{"formula": "SnZnSe2", "sg": "P3m1", "xc": "GW (G0W0@HSE06)", "calculated band gap E_g [eV]": 1.25}
{"formula": "MgRuIn", "sg": "Amm2, No. 38", "case": "ε_biax = -2.4% in the (001) plane", "xc": "HSE06", "calculated band gap E_g [eV]": 0.00}